First-principles data

orthorhombic Al4InPAs4 (Imm2, orthorhombic) | PBE0+SOC | calculated E_g 2.5 eV
tetragonal AlGa2PAs2 (I-4m2, tetragonal), +1.6% (001) biaxial strain | GGA-PBEsol (remark: without LO-TO splitting) | highest phonon wavenumber at q = 0 (without LO–TO splitting) 377 cm^-1
hexagonal Sn3NbTa2Se6 (P-62m, hexagonal) | HSE12s | calculated E_g 0.0 eV
tetragonal Zn4O3S (I-42m, tetragonal), under 12 GPa pressure | r²SCAN | unit-cell parameter a 4.680 Å | lattice parameter c 9.042 Å | ρ 5.728 g/cc | nearest-neighbor distance averaged over all atoms 1.970 Å
tetragonal AlZr2Y (P4/mmm, tetragonal), cell parameters taken from ScZr2Al | r²SCAN (remark: without LO-TO splitting) | highest phonon wavenumber at q = 0 (without LO–TO splitting) 265 cm^-1
rhombohedral AgCa2LiCl6 (R3, rhombohedral) | GGA-PBEsol | wavenumber of the lowest-lying optical phonon at the Brillouin zone centre (negative if imaginary) 52.01 cm^-1 | average high-frequency dielectric constant 3.226 | static refractive index n(0) averaged over directions 1.796 | n_e − n_o -0.006
MgZn3Te4 (P-43m), +3% biaxial strain in the (110) plane | r²SCAN | wavenumber of the lowest-lying optical phonon at the Brillouin zone centre (negative if imaginary) 57.94 cm^-1 | average high-frequency dielectric constant 7.107 | static refractive index n(0) averaged over directions 2.666
monoclinic ThLi2GeS4 (P2/m, monoclinic) | PET-MAD-S 1.6 (machine-learned potential) | Debye temperature from elastic wave velocities 308.0 K